Simulation summary

C15 ZrV2 | WC | electronic density of states near the Fermi level (within about 0.2 eV) 1.871 states/eV per atom